First-principles data

Q: What does DFT (PBEsol) give for a Sn₂NiPd(112̄0) slab (P3̄m1, trigonal) (8.0 Å slab)?
A: The vacuum work function is 4.53 eV.

Task: estimate the r2SCAN+rVV10 result for a neutral V_Mo center (next to 4 S and 2 Se) in Mo₃WS₃Se₅ (Cm, monoclinic) (24-atom supercell, referenced to the pure elements) (remark: doubtful: it includes the strain energy of another functional's geometry).
Answer: formation energy E_f 5.84 eV

Q: What does r2SCAN+D4 give for N substituting for O in a sheet of Sr2ZnO2I2 (1 in 8)?
A: The vacuum work function is 5.40 eV.

Task: estimate the DFT (r2SCAN) result for AgHfGe₂ (P4/nmm, tetragonal).
Answer: density of states within about 0.4 eV of the Fermi energy 0.379 states/eV per atom